Ba3Sr3Mg2 (C2/m) was studied in DFT (PBEsol), where its volume equals 46.6 Å³ per atom.
The (100) face of Mg3MnO4 (#139) (film 4.3 angstroms in thickness) was studied in HSE12 (remark: not the ground state), where its net moment equals 0.62 μB per atom.
Within AM05, the point defect Co_Se⁰ in cobalt phosphoselenide (#198) (periodic cell with 48 atoms) (remark: doubtful) is found to have a calculated widest gap near the Fermi level of 0.299 eV.
Within r2SCAN meta-GGA, a neutral Al vacancy in Ta2WAl (P4/mmm) (32-atom cell, from the pure elements) is found to have a defect formation energy of 2.88 eV.
Within r2SCAN+D3(BJ), the point defect Mg_Ti in 1T-titanium diselenide (1-in-9 replacement) is found to have a density of states within about 0.4 eV of the Fermi level of 0.260 states/eV per atom.
The (001) face of MnN3SrZr (#11) (film 14.6 angstroms in thickness) was studied in r2SCAN meta-GGA (remark: doubtful), where its work function equals 2.54 eV.
Within HLE16, Cl6PuRb2 (#164) is found to have a largest spin moment on one atom of 5.019 μB.
Ge3NiPt2Zr3 (#44) was studied in HSE06 hybrid DFT, where its calculated band gap equals 1.11 eV.
Within HSE06 hybrid DFT, B substituting for N (4-fold site) in Hf4N5 (I4/m) (1 in 20) is found to have a substitution energy of 4.19 eV.
Within HSE06 hybrid DFT, the point defect Pd_Ti in pseudobrookite-type magnesium dititanate (1-in-12 replacement) is found to have a calculated widest gap near the Fermi level of 3.583 eV and a calculated gap between filled and empty levels of 3.583 eV. As measured, undoped MgTi2O5 (pseudobrookite, Cmcm) has a band gap of 3.4 eV.
Within r2SCAN meta-GGA, the (100) face of Mg3SSe2 (#71) (film 9.5 angstroms in thickness) is found to have an electron affinity of 3.48 eV.
Within DFT (PBEsol), the point defect Va_Si⁰ (site 3 of 7) in GeSi7TaTi7 (#6) (32-atom cell, chemical potentials of the pure elements) is found to have a defect formation energy of 1.86 eV.
The (100) face of Al2PtYZn (#107) (film 6.1 angstroms in thickness) was studied in DFT (PBEsol), where its surface energy equals 1.55 J/m².
Within r2SCAN meta-GGA, TaTi2Nb3Pt2 (C2) is found to have a volume of 16.8 Å³ per atom.
Within PET-MAD-S 1.6 (machine-learned potential), Ta10Ge7 (P-31m) is found to have a volume of 16.5 Å³ per atom.
The point defect Li_i⁰ in BSSe (#2) (periodic cell with 36 atoms) was studied in r2SCAN+D3(BJ)-ATM, where its net spin moment of the cell equals 1 μB and its largest spin moment on one atom equals 0.206 μB.